{"compound": "Cu8Ag", "space_group": "I4/mmm", "method": "r²SCAN", "ΔHf [eV per atom]": 0.1}
{"compound": "MgNi₂O₃", "space_group": "P3̄m1, no. 164", "method": "r²SCAN", "ΔHf [eV per atom]": -1.8}
{"compound": "Pt₅Cu₄", "space_group": "P3̄m1, no. 164", "method": "r²SCAN", "ΔHf [eV per atom]": -0.2}
{"compound": "Ba₃Ti₃O₆(BO₃)₂", "space_group": "P31m, no. 157", "system": "spin polarisation off", "method": "r²SCAN", "ΔHf [eV per atom]": -3.2}
{"compound": "NaLi2Cu(CO3)(PO4)", "space_group": "P21/m", "method": "r2SCAN+U", "ΔHf [eV per atom]": -2.1}
{"compound": "CaNi₄P₃", "space_group": "P4/mmm, no. 123", "method": "r²SCAN", "ΔHf [eV per atom]": -0.8}
{"compound": "MoSi2-type Ti₂Zn", "space_group": "I4/mmm, no. 139", "method": "r²SCAN", "ΔHf [eV per atom]": -0.2}
{"compound": "Ti₂NiSi₂", "space_group": "C2/m, no. 12", "method": "r²SCAN", "ΔHf [eV per atom]": -0.8}
{"compound": "La₆Ir₂O", "space_group": "P2₁/c, no. 14", "method": "r²SCAN", "ΔHf [eV per atom]": -1.1}
{"compound": "Ba₄AsBr₅", "space_group": "Immm, no. 71", "method": "r2SCAN+rVV10", "ΔHf [eV per atom]": -2.2}
{"compound": "BiInSe₃", "space_group": "P2₁/m, no. 11", "method": "r2SCAN+rVV10", "ΔHf [eV per atom]": -0.6}
{"compound": "MnFeSiO4", "space_group": "Pnma", "method": "r2SCAN+U+rVV10", "ΔHf [eV per atom]": -2.4}
{"compound": "CuRuO₄", "space_group": "Pnc2, no. 30", "method": "r²SCAN", "ΔHf [eV per atom]": -0.8}
{"compound": "half-Heusler LiMgP", "method": "r²SCAN", "ΔHf [eV per atom]": -0.9}
{"compound": "TlGeS₂", "space_group": "Pnma, no. 62", "method": "r2SCAN+rVV10", "ΔHf [eV per atom]": -0.5}
{"compound": "Ag2MnSnS4", "space_group": "Pmn21", "method": "r²SCAN", "ΔHf [eV per atom]": -0.5}
{"compound": "CaPdGa₆", "space_group": "P4/mmm, no. 123", "method": "r²SCAN", "ΔHf [eV per atom]": -0.5}
{"compound": "Ba4GdCu3O9", "space_group": "Pm-3n", "method": "r²SCAN", "ΔHf [eV per atom]": -2.2}
{"compound": "1T-NbTe₂", "space_group": "P3̄m1, no. 164", "method": "r2SCAN+rVV10", "ΔHf [eV per atom]": -0.5}
{"compound": "AuGaO₂", "space_group": "P6₃/mmc, no. 194", "method": "r²SCAN", "ΔHf [eV per atom]": -1.3}
{"compound": "CdZnTeS", "space_group": "R3m", "method": "r2SCAN+rVV10", "ΔHf [eV per atom]": -0.7}
{"compound": "LiLa4NiO8", "space_group": "Cmmm", "method": "r2SCAN+U", "ΔHf [eV per atom]": -3.2}
{"compound": "Ca₃AlAs₃", "space_group": "Pnma, no. 62", "method": "HSE06", "ΔHf [eV per atom]": -1.2}
{"compound": "pyrophanite (MnTiO3)", "space_group": "R-3", "method": "HSE06", "ΔHf [eV per atom]": -2.8, "measured": "formation enthalpy -1358.6 kJ/mol (pyrophanite, 298.15 K)"}
{"compound": "Ca₄AsBr₅", "space_group": "C2/m, no. 12", "method": "r²SCAN", "ΔHf [eV per atom]": -2.1}
{"compound": "Ca₄AsCl₅", "space_group": "Cmmm, no. 65", "method": "r²SCAN", "ΔHf [eV per atom]": -2.4}
{"compound": "LiCaAsO4", "space_group": "Cmcm", "method": "r²SCAN", "ΔHf [eV per atom]": -2.3}
{"compound": "RbPb₂F₅", "space_group": "Immm, no. 71", "method": "r2SCAN+rVV10", "ΔHf [eV per atom]": -2.6}
{"compound": "Ca3AsBr3", "space_group": "Pm-3m", "method": "r²SCAN", "ΔHf [eV per atom]": -2.0}
{"compound": "TaBeGa", "space_group": "P6₃/mmc, no. 194", "method": "r²SCAN", "ΔHf [eV per atom]": -0.2}
{"compound": "PrAu2Al", "space_group": "Pnma", "method": "r²SCAN", "ΔHf [eV per atom]": -0.8}
{"compound": "Ag₂ZnGeTe₄", "space_group": "I4̄, no. 82", "method": "r²SCAN", "ΔHf [eV per atom]": -0.2}